Simulation summary

diamond cubic Si (Fd-3m), C on Si's site next to a vacancy of Si, charge -1, spin 1/2, about Cs symmetry, nucleus: Si with 4 Si at 2.35 to 2.36 Å, 3.81 Å from the atom with the most spin, mean of 2 alike; DD-PBE0 on HSE06 geometries (remark: the isotropic part lacks core polarization); isotropic hyperfine constant a(²⁹Si): -30.4 MHz; anisotropic part b of the silicon-29 hyperfine interaction (where A∥ = a + 2b): -4.71 MHz